Computed values

Task: estimate the DFT (r2SCAN) result for BaNb$_{6}$AgO$_{9}$ [Pmm2] (middle pair).
Answer: shortest distance between the two Ag atoms 4.108 Å